Hf₂SiGeO₈ (space group P1̄)
functional: TPSS
remark: doubtful: it includes the strain energy of another functional's geometry
mixing energy relative to Hf₃GeO₈ and Si₃GeO₈ in the C2/m structure: 64.93 meV per atom